DFT (r2SCAN) gives Ag2Cs2HgSe4Zn (space group C222) a formation energy from the elements of -0.74 eV per atom.
DFT (PBEsol) gives AgBeNaSe4Si (space group I-4) a formation energy from the elements of -0.56 eV per atom.
r2SCAN+SOC gives LiPt2Y (space group I4/mmm) a formation energy from the elements of -0.92 eV per atom.
hybrid DFT (HSE06) predicts that AuPtSr4 (space group P4/mmm) has a formation energy from the elements of -0.57 eV per atom.
When As2Sr3 (phase not stated) is measured, the formation enthalpy is -147.3 kcal/mol (298 K). DFT (PBEsol) predicts that As2Sr3 (space group P-3m1) has a formation energy from the elements of -1.11 eV per atom.
DFT (LDA) gives Mg4Hg2Te3S3 (space group P1) (remark: doubtful: it includes the strain energy of another functional's geometry) a formation energy from the elements of -0.79 eV per atom.
DFT (PBEsol) predicts that BiNa2Se2Te2Y (space group P2/m) has a formation energy from the elements of -1.05 eV per atom.
WC gives SrAu2Te2 (space group I4/mmm) (remark: doubtful: it includes the strain energy of another functional's geometry) a formation energy from the elements of -0.51 eV per atom.
RPA@r2SCAN predicts that F3Si (space group Fm-3m) has a formation energy from the elements of -2.66 eV per atom.
hybrid DFT (HSE06) gives Pb3SeO4I2 (space group Amm2) a formation energy from the elements of -0.89 eV per atom.
hybrid DFT (HSE06) predicts that GeInMn2 (space group P4/mmm) (remark: doubtful: it relaxed to a cell whose proportions differ from the given one's by over 8%) has a formation energy from the elements of 0.01 eV per atom.
GAM predicts that CuMoRhW (space group Pmmm) has a formation energy from the elements of 0.22 eV per atom.